First-principles data

1. clean Mo(110) surface, reaction MoCl5 → MoCl4* + Cl* at a full inhibitor layer of octylphosphonic acid (bound by OctPO3H2 → PC8H18O3* + ½ H2; 5.9 per nm²), 1.54 nm² cell: r2SCAN+rVV10 (remark: not checked against measurements; from a constrained structure, not a true saddle) ETS relative to the separated reactants 6.78 eV
2. amorphous HfO2 with 6.7 OH per nm², reaction Si(nPr)Cl3 → Si(nPr)Cl2* + Cl* (Si(nPr)Cl3 = trichloro(propyl)silane), 1.19 nm² cell: rev-vdW-DF2//r2SCAN+rVV10 (remark: r2SCAN+rVV10 missed its lab check on barriers; a lower path may exist; includes a rearrangement of the surface; one patch of a glass that a learned potential made; other bonds change too) activation energy Ea referenced to the adsorbed state 0.42 eV
3. TiN(111) with a full layer of O in the places of the next N, and H on one O in three, carrying the product of O-H* + MoOF4 → O-MoOF3* + HF, H2 adsorbed, 0.93 nm² cell: r2SCAN+rVV10 supercell dipole moment change due to adsorption, positive when the positive end points to the vacuum 0.03 e Å, change in work function upon adsorption -0.06 eV, zero-point energy (ZPE) contribution to the adsorption energy 0.05 eV, harmonic adsorption entropy at 250 °C and 1 bar -59 J/(mol K)
4. amorphous WO3 with 4.1 OH per nm² (a model of tungsten's native oxide), carrying the product of Ru(PhEt)(Et-chd) → Ru(PhEt)* + Et-chd, H2 adsorbed, 1.46 nm² cell, gas at 10 Pa: transition-state theory on optB88-vdW//r2SCAN+rVV10 (remark: not checked against measurements; its electronic state is in doubt; one patch of a glass that a learned potential made; the precursor's own reaction is doubtful) log10 of the equilibrium fractional coverage by the intact molecule at 250 °C, ignoring reactions -7.5